DFT results

Formula; System; Functional; Remark; Result
single gas-phase pair of neutral Ne and In atoms; lowest electronic state found, relative to the separate atoms; scalar-relativistic LDA; not checked against measurements; "interaction energy at a separation of 0.5 Å 966.6 eV; interaction energy at a separation of 0.6 Å 544.5 eV; interaction energy at a separation of 0.7 Å 325.4 eV; interaction energy at a separation of 0.8 Å 204.6 eV; interaction energy at a separation of 0.9 Å 132.9 eV; interaction energy at a separation of 1 Å 86.09 eV"
single gas-phase pair of neutral Cs and Ta atoms; lowest electronic state found, relative to the separate atoms; scalar-relativistic r²SCAN; "not checked against measurements; lacks spin-orbit coupling, which matters here"; "interaction energy at a separation of 2 Å 5.481 eV; interaction energy at a separation of 2.2 Å 2.048 eV; interaction energy at a separation of 2.4 Å 0.372 eV; interaction energy at a separation of 2.6 Å -0.360 eV; interaction energy at a separation of 2.8 Å -0.797 eV"
single gas-phase pair of neutral V and Ni atoms; lowest electronic state found, relative to the separate atoms; scalar-relativistic CCSD(T); not checked against measurements; "interaction energy at a separation of 0.6 Å 559.8 eV; interaction energy at a separation of 0.7 Å 305.1 eV; interaction energy at a separation of 0.8 Å 176.3 eV; interaction energy at a separation of 0.9 Å 104.5 eV; interaction energy at a separation of 1 Å 61.53 eV; interaction energy at a separation of 1.1 Å 35.46 eV"
an isolated pair of neutral Si and Xe atoms; lowest electronic state found, relative to the separate atoms; scalar-relativistic CCSD(T); not checked against measurements; "interaction energy at a separation of 1 Å 146.8 eV; interaction energy at a separation of 1.1 Å 103.5 eV; interaction energy at a separation of 1.2 Å 73.69 eV; interaction energy at a separation of 1.3 Å 52.33 eV; interaction energy at a separation of 1.4 Å 36.85 eV; interaction energy at a separation of 1.5 Å 25.73 eV"
single gas-phase pair of neutral Mo and Ba atoms; lowest electronic state found, relative to the separate atoms; scalar-relativistic LDA; not checked against measurements; "interaction energy at a separation of 1.4 Å 46.85 eV; interaction energy at a separation of 1.5 Å 29.24 eV; interaction energy at a separation of 1.6 Å 17.62 eV; interaction energy at a separation of 1.8 Å 5.122 eV; interaction energy at a separation of 2 Å 0.256 eV; interaction energy at a separation of 2.2 Å -1.105 eV"
single gas-phase pair of neutral P and Ti atoms; lowest electronic state found, relative to the separate atoms; scalar-relativistic CCSD(T); not checked against measurements; "interaction energy at a separation of 1 Å 70.62 eV; interaction energy at a separation of 1.1 Å 44.23 eV; interaction energy at a separation of 1.2 Å 28.07 eV; interaction energy at a separation of 1.3 Å 17.91 eV; interaction energy at a separation of 1.4 Å 10.98 eV; interaction energy at a separation of 1.5 Å 5.998 eV"
an isolated pair of neutral Ne and Cr atoms; lowest electronic state found, relative to the separate atoms; scalar-relativistic Hartree-Fock; not checked against measurements; "interaction energy at a separation of 1.5 Å 5.714 eV; interaction energy at a separation of 1.6 Å 3.994 eV; interaction energy at a separation of 1.8 Å 1.894 eV; interaction energy at a separation of 2 Å 0.990 eV; interaction energy at a separation of 2.2 Å 0.573 eV; interaction energy at a separation of 2.4 Å 0.357 eV"
single gas-phase pair of neutral Na and Cs atoms; lowest electronic state found, relative to the separate atoms; scalar-relativistic r²SCAN; "not checked against measurements; the basis may hold a barely bound electron too tightly"; interaction energy at a separation of 0.35 Å 3020.1 eV
single gas-phase pair of neutral Ba and La atoms; lowest electronic state found, relative to the separate atoms; scalar-relativistic r²SCAN; not checked against measurements; "interaction energy at a separation of 0.8 Å 793.3 eV; interaction energy at a separation of 0.9 Å 508.1 eV; interaction energy at a separation of 1 Å 338.3 eV; interaction energy at a separation of 1.1 Å 234.0 eV"
single gas-phase pair of neutral Na and P atoms; lowest electronic state found, relative to the separate atoms; scalar-relativistic CCSD(T); not checked against measurements; "interaction energy at a separation of 0.1 Å 12198.2 eV; interaction energy at a separation of 0.125 Å 8566.4 eV; interaction energy at a separation of 0.15 Å 6324.4 eV; interaction energy at a separation of 0.2 Å 3743.2 eV; interaction energy at a separation of 0.25 Å 2358.9 eV; interaction energy at a separation of 0.3 Å 1564.7 eV"
an isolated pair of neutral Co and Hg atoms; lowest electronic state found, relative to the separate atoms; scalar-relativistic CCSD(T); "not checked against measurements; less sure, as one determinant describes the pair poorly"; "interaction energy at a separation of 0.9 Å 278.2 eV; interaction energy at a separation of 1 Å 176.7 eV; interaction energy at a separation of 1.1 Å 114.7 eV; interaction energy at a separation of 1.5 Å 22.13 eV"
single gas-phase pair of neutral Rb and La atoms; lowest electronic state found, relative to the separate atoms; scalar-relativistic PBE0; not checked against measurements; "interaction energy at a separation of 1.4 Å 63.09 eV; interaction energy at a separation of 1.5 Å 44.69 eV; interaction energy at a separation of 1.6 Å 31.90 eV; interaction energy at a separation of 1.8 Å 16.51 eV; interaction energy at a separation of 2 Å 8.396 eV; interaction energy at a separation of 2.2 Å 4.063 eV"
an isolated pair of neutral O and Cu atoms; lowest electronic state found, relative to the separate atoms; scalar-relativistic PBE0; not checked against measurements; "interaction energy at a separation of 0.9 Å 45.05 eV; interaction energy at a separation of 1 Å 25.49 eV; interaction energy at a separation of 1.1 Å 13.46 eV; interaction energy at a separation of 1.2 Å 6.019 eV; interaction energy at a separation of 1.3 Å 1.658 eV; interaction energy at a separation of 1.4 Å -0.775 eV"
single gas-phase pair of neutral Ne and Ca atoms; lowest electronic state found, relative to the separate atoms; scalar-relativistic ωB97M-V; not checked against measurements; "interaction energy at a separation of 1.5 Å 6.947 eV; interaction energy at a separation of 1.6 Å 4.571 eV; interaction energy at a separation of 1.8 Å 2.030 eV; interaction energy at a separation of 2 Å 0.986 eV; interaction energy at a separation of 2.2 Å 0.554 eV; interaction energy at a separation of 2.4 Å 0.354 eV"
single gas-phase pair of neutral Lu and Au atoms; lowest electronic state found, relative to the separate atoms; scalar-relativistic Hartree-Fock; not checked against measurements; "interaction energy at a separation of 1 Å 292.4 eV; interaction energy at a separation of 1.1 Å 181.4 eV; interaction energy at a separation of 1.2 Å 114.8 eV; interaction energy at a separation of 1.3 Å 73.72 eV; interaction energy at a separation of 1.4 Å 47.69 eV; interaction energy at a separation of 1.5 Å 30.98 eV"
single gas-phase pair of neutral Ge and Au atoms; lowest electronic state found, relative to the separate atoms; scalar-relativistic MP2; not checked against measurements; "interaction energy at a separation of 1.5 Å 16.84 eV; interaction energy at a separation of 1.6 Å 9.037 eV; interaction energy at a separation of 1.8 Å 1.000 eV; interaction energy at a separation of 2 Å -1.997 eV; interaction energy at a separation of 2.2 Å -2.861 eV"